First-principles data

r²SCAN gives AlAu6Ge (I4/mmm, no. 139) an interband part of Im ε(ω) at a photon energy of 3 eV of 13 and an interband part of Im ε(ω) at a photon energy of 5 eV of 5.6.
r²SCAN predicts that Ti3CrRh2 (Cmmm) has a C_abs/V of a small sphere in water (400–700 nm) of 12 μm²/μm³ and a C_abs/V of a small sphere in water (700–1350 nm) of 3.0 μm²/μm³.
r2SCAN shifted to the HSE06 gap gives Li2Na2O4Pt (C2/m, no. 12) a direct absorption edge (α = 1 μm⁻¹) of 3.63 eV, a calculated offset of the absorption onset above the band gap of 0.52 eV, a direct absorption edge (α = 10 μm⁻¹) of 4.43 eV, an α at 589 nm (direct transitions only) of 0.00 per μm and an ideal solar cell efficiency for a 0.5 μm thick absorber with direct absorption only of 1.1 %.
r²SCAN gives InTh8 (I4/mmm, no. 139) a calculated band gap of 0.00 eV.
r²SCAN gives BaMgPt2In (I-4m2) a lightness in the CIE L*a*b* color space of 74, an a* value of 9, a colour coordinate b* of 4 and a chroma C* of 10.
r²SCAN gives Al12AuMg16 (Cm, no. 8) a DOS(EF) of 0.35 per eV per atom.
r²SCAN gives Al5Sc3 (Cmcm, no. 63) a DOS(EF) of 0.51 per eV per atom.
r²SCAN gives CFe2MnZn (P4/mmm, no. 123) a calculated band gap of 0.00 eV.
r²SCAN predicts that IIn2MnO8 (Cmmm, no. 65) has a magnetic moment per atom of 0.00 Bohr magnetons per atom.
r²SCAN gives MnGaGe (I4/mmm) a per-atom electron population of the occupied Mn(3d) states of 5.8, an EF-referenced center of mass of the occupied Mn 3d partial DOS of -2.63 eV, a per-atom electron population of the occupied Ga(4s) states of 1.2, an EF-referenced center of mass of the occupied Ga 4s partial DOS of -6.84 eV, a per-atom electron population of the occupied Ga(4p) states of 2.1 and an EF-referenced center of mass of the occupied Ga 4p partial DOS of -4.36 eV.
r²SCAN gives CeO4Pa (I4_1/amd, no. 141) a per-atom electron population of the occupied Pa(5f) states of 1.5, an EF-referenced center of mass of the occupied Pa 5f partial DOS of -4.68 eV, a per-atom electron population of the occupied O(2p) states of 4.6 and an EF-referenced center of mass of the occupied O 2p partial DOS of -5.14 eV.
r²SCAN predicts that Cu5SnY12 (Immm, no. 71) has a DOS(EF) of 0.72 per eV per atom.
r²SCAN gives AsO5V (P2_1/c, no. 14) a C44 of 31.8 GPa, a C55 of 52.7 GPa, a C66 of 24.7 GPa, a C15 of -13.5 GPa, a C25 of 0.5 GPa and a C35 of 12.9 GPa.
r²SCAN predicts that Co2Hf2Sn (Cmmm, no. 65) has a Neel temperature of 369 K, a mean-field critical temperature of 530 K, a θCW of 157 K, a spin-wave bandwidth of 728 meV, a spin-wave velocity vsw (maximum) of 150 km s⁻¹ and a slowest magnon speed of 64 km s⁻¹.
r²SCAN gives BrCdO4Re (C2/m, no. 12) a calculated minimum direct band gap of 2.89 eV and a bandgap calculated with spin–orbit coupling (SOC) of 2.80 eV.
r²SCAN gives BaGa4Pd6 (P-6m2, no. 187) a DOS(EF) of 0.41 per eV per atom.
r2SCAN+U+rVV10 gives TlCuMnCl5 (C2/c) a magnetic moment per atom of 0.50 Bohr magnetons per atom.
r2SCAN+rVV10 gives CsIN (C2/m, no. 12) a formation energy per atom of -1.15 eV atom⁻¹.
r²SCAN predicts that La2Co2In2C (C2/m) has a main component Vzz of the EFG tensor at C of -3.26 ×10²¹ V/m² and a C-site field-gradient asymmetry parameter of 0.13.
r²SCAN gives Mg3HfNi8 (R3m) a main component Vzz of the EFG tensor at Hf of -1.69 ×10²¹ V/m², a Hf-site field-gradient asymmetry parameter of 0.00, a magnitude of CQ(Hf) of 138 MHz and a highest Hf NQR frequency of 29.5 MHz.
r²SCAN predicts that Y2Ni4PdAs3 (P-4m2) has a per-atom electron population of the occupied Y(4d) states of 2.2, an EF-referenced center of mass of the occupied Y 4d partial DOS of -2.95 eV, a per-atom electron population of the occupied Ni(3d) states of 8.9, an EF-referenced center of mass of the occupied Ni 3d partial DOS of -2.01 eV, a per-atom electron population of the occupied Pd(4d) states of 9.3 and an EF-referenced center of mass of the occupied Pd 4d partial DOS of -3.31 eV.
r²SCAN predicts that NaLaRu2O8 (P1) has an energy above the ground-state hull of 42 meV per atom, an E_coh of 5.05 eV atom⁻¹ and a ρ of 5.11 g cm⁻³.
r²SCAN predicts that Ag4Ga3 (R-3) has an optical dielectric constant (real part, 633 nm) of -22 and a dielectric loss factor ε″ at 633 nm wavelength of 21.
r²SCAN gives Ag4Au5Pd (P4/mmm, no. 123) a closest Pd–Au contact distance of 2.82 Å, a closest Ag–Au contact distance of 2.89 Å, an Ag–Ag nearest-neighbor distance of 2.90 Å and an Au–Au nearest-neighbor distance of 2.90 Å.